r²SCAN gives an O atom (bonded to 1 In and 3 Zn at 1.96 to 2.14 Å) in a-InGaZnO4 at a low density of 5.24 g/cm³ (pristine, quenched model 4) (remark: such values missed their lab check; a learned potential made the glass) a quadrupole coupling C_Q of ¹⁷O of 2.26 MHz and a field-gradient asymmetry η of 0.88.